O_i near the SiO₂/Si₀.₅Ge₀.₅(001) interface, Si₀.₅Ge₀.₅ coherently strained to Si, 0.9 Å into the Si₀.₅Ge₀.₅ from interface 2, 2 Si neighbours at charge 0, 2 Si at charge -2 by HISS (remark: one site in one model; shallow levels aren't counted; the defect moves or rebonds away from this site) -> charge state with the lowest formation energy at every Fermi level in the Si₀.₅Ge₀.₅ gap 0.00 e